[r²SCAN+rVV10] adsorbate-free Ru(0001), surface Ru atom (bonded to H and 9 Ru, and to C of the adsorbate; level with the adsorbate-free surface's top heavy atom; one of 4 alike) beside intact adsorbed Pt(MeCp)Me3, adsorbate coverage of 0.99 per nm² (remark: partly dissociated, with a bond stretched by over 18%; at best metastable, as a reacted form is lower): bond length Ru-H = 1.84 Å, shortest bond length Ru-Ru = 2.57 Å, longest bond length Ru-Ru = 2.81 Å, bond length Ru-C (to the adsorbate) = 2.22 Å